Simulation summary

compound, symmetry, system, method, remark, result
Heusler Pd2LiGe, -, "neutral Ge on the Pd site, 32-atom supercell", DFT-PBEsol, -, electronic DOS in a window of about ±0.4 eV centered on the Fermi energy 0.366 states/eV per atom
BaAu2, P6/mmm, "neutral Au vacancy, 36-atom cell", DFT-PBEsol, -, electronic DOS in a window of about ±0.4 eV centered on the Fermi energy 0.340 states/eV per atom
cubic dimagnesium stannide, -, "neutral Mg monovacancy, 24-atom supercell", DFT-PBEsol, -, electronic DOS in a window of about ±0.4 eV centered on the Fermi energy 0.249 states/eV per atom
rocksalt aluminium arsenide, "Fm-3m, cubic", "neutral As on the Al site, 54-atom supercell", DFT (r2SCAN), -, electronic DOS in a window of about ±0.4 eV centered on the Fermi energy 0.327 states/eV per atom
orthorhombic Au2LiNaGe2, "Imm2, orthorhombic", "neutral Au monovacancy, 24-atom supercell", DFT-PBE, -, electronic DOS in a window of about ±0.4 eV centered on the Fermi energy 0.281 states/eV per atom
monoclinic Ga3InPSb3, "Pm, monoclinic", -, SCAN, -, electronic DOS in a window of about ±0.4 eV centered on the Fermi energy 0.063 states/eV per atom
trigonal PbGe, "P3m1, trigonal", -, DFT-PBEsol, -, electronic DOS in a window of about ±0.4 eV centered on the Fermi energy 0.426 states/eV per atom
BaTi2As2O, P4/mmm, -, DFT-PBE, -, electronic DOS in a window of about ±0.4 eV centered on the Fermi energy 0.606 states/eV per atom
cubic MoSi, "P213, cubic", -, r2SCAN+rVV10, "doubtful: the average over energy may be far from the value at the Fermi level itself, and can even change the other way", electronic DOS in a window of about ±0.4 eV centered on the Fermi energy 0.608 states/eV per atom
HfMoN2, P-6m2, "Mn substituting for Mo, 1 in 9", DFT-PBEsol, -, electronic DOS in a window of about ±0.4 eV centered on the Fermi energy 0.479 states/eV per atom; spin polarization near the Fermi level 2.23 %; cell spin magnetic moment 4.708 Bohr magnetons; largest on-site spin moment 3.632 Bohr magnetons
monoclinic Ti5HfN6, "P2/m, monoclinic", "W substitutional on Ti (site 3 of 3), 20% W-doped", revPBE, -, electronic DOS in a window of about ±0.4 eV centered on the Fermi energy 0.390 states/eV per atom
Nb, Im-3m, "neutral N interstitial, 32-atom cell", DFT-PBEsol, -, electronic DOS in a window of about ±0.4 eV centered on the Fermi energy 1.122 states/eV per atom
WMoAgAl5, P4/mmm, -, DFT-PBE, "doubtful: the average over energy may be far from the value at the Fermi level itself, and can even change the other way", electronic DOS in a window of about ±0.4 eV centered on the Fermi energy 0.228 states/eV per atom
MnP-type nickel monogermanide, -, "(010) slab, 3.4 Å thick", DFT-PBEsol, -, electronic DOS in a window of about ±0.4 eV centered on the Fermi energy 0.693 states/eV per atom
trigonal Zn3Si2GeP6, "P31m, trigonal", -, PBE+D3(BJ), "doubtful: the average over energy may be far from the value at the Fermi level itself, and can even change the other way", electronic DOS in a window of about ±0.4 eV centered on the Fermi energy 0.190 states/eV per atom
tetragonal In5AlY2, "I4/mmm, tetragonal", -, DFT-PBEsol, -, electronic DOS in a window of about ±0.4 eV centered on the Fermi energy 0.425 states/eV per atom
tetragonal Ag3Li, "I4/mmm, tetragonal", "Ni substitutional on Ag (site 1 of 2), 16.7% Ni-doped", DFT-PBEsol, -, electronic DOS in a window of about ±0.4 eV centered on the Fermi energy 0.370 states/eV per atom
Nb2WMoS8, Pmm2, "Sb substituting for Nb (site 1 of 2), 1 in 8", GFN1-xTB (tight binding), -, electronic DOS in a window of about ±0.4 eV centered on the Fermi energy 0.547 states/eV per atom
CaAl2Si2, P-3m1, "neutral Al-on-Ca antisite, under +1% of biaxial strain in the (0001) plane, 30-atom cell", MS2, -, electronic DOS in a window of about ±0.4 eV centered on the Fermi energy 0.153 states/eV per atom
orthorhombic TiHfSi2, "Pmc21, orthorhombic", "Ta substitutional on Ti, 12.5% Ta-doped", DFT-PBE, "doubtful: the average over energy may be far from the value at the Fermi level itself, and can even change the other way", electronic DOS in a window of about ±0.4 eV centered on the Fermi energy 0.361 states/eV per atom
NbWS2Se2, P3m1, -, PBE+D3(BJ), doubtful, electronic DOS in a window of about ±0.4 eV centered on the Fermi energy 0.380 states/eV per atom
LiYCu4, F-43m, "neutral Y vacancy, 24-atom cell", DFT-PBEsol, -, electronic DOS in a window of about ±0.4 eV centered on the Fermi energy 0.500 states/eV per atom
monoclinic Al5Co4Ti3, "Pm, monoclinic", "neutral Al monovacancy (site 2 of 5), 24-atom supercell", DFT (r2SCAN), -, electronic DOS in a window of about ±0.4 eV centered on the Fermi energy 0.650 states/eV per atom
Hf3ZrN4, Pm-3m, "Mo substituting for Zr, 1 in 4", DFT (LDA), -, electronic DOS in a window of about ±0.4 eV centered on the Fermi energy 0.317 states/eV per atom